First-principles data

- Ti2N (P4_2/mnm), O_i migration, highest-lying saddle-point configuration for oxygen migration in the [001] direction, 4-fold coordinated by titanium: r2SCAN shortest O-Ti distance 2.00 Å, distance of O from the nearest ideal Ti site 1.93 Å, length of O's hop 1.51 Å